Calculated properties

B3LYP-D4/C-PCM run on the second transition state in the aqueous cleavage of the Si-B bond of SiH2(OH)-BH3⁻ (a cluster model of boron-doped silicon) by HF with H3O⁺, 3 further explicit waters, etchant at 1 mol/L, its parts already together, direct path with no adduct; at this point: Si-F forms, Si-B breaks and 2 H transfers finished: r(Si–B_leaving) = 2.456 angstrom, magnitude of the imaginary wavenumber = 183 1/cm, d(Si–F) of the forming bond = 2.301 angstrom, angle of the bond being formed to the leaving-group bond = 152 deg